First-principles data

## Cs2GdAgCl6 in Fm-3m
PBEsol results
net moment: 0.7 μB/atom